First-principles data

r²SCAN+rVV10 predicts that MnO (Cmc21, no. 36) (ε_biax = -1% in the (001) plane) has a highest spin magnetic moment among all atomic sites of 4.040 μB, a strain energy per atom of 0.967 meV atom⁻¹ and a mean in-plane normal stress in the tension-positive convention of -1.233 GPa. In the lab, unstrained MnO (Fm-3m) shows an ordered moment of 5 μB (for Mn, neutron diffraction).